First-principles data

- KSn2VBr8 (No. 2): r2SCAN+U+rVV10 shifted to the HSE06 gap refractive index at long wavelengths 2.09, electronic permittivity 4.39, refractive index at 589 nm 2.23, birefringence at long wavelengths 0.094, birefringence at 589 nm 0.179, onset of direct absorption at 1 per μm 2.28 eV